Simulation summary

Q: What does r2SCAN ΔSCF on r2SCAN+rVV10 geometries give for a Si atom (in a molecule with no bond to the surface; bonded to C and 3 Cl) of intact adsorbed Si(nPr)Cl3 on amorphous SiO2 with 4.1 OH groups/nm² (coverage 0.69 per nm²) (remark: not checked against measurements; one small patch, and a learned potential made the glass; the surface is metastable, as it has a lower form)?
A: The core-level Si 2p3/2 binding-energy shift (relative to Si bonded to C and 3 Cl in gaseous Si(nPr)Cl3) is -0.36 eV, the initial-state part of the Si 2p3/2 shift (relative to Si bonded to C and 3 Cl in gaseous Si(nPr)Cl3) is 0.29 eV and the final-state (screening) part of the Si 2p3/2 shift (relative to Si bonded to C and 3 Cl in gaseous Si(nPr)Cl3) is -0.65 eV.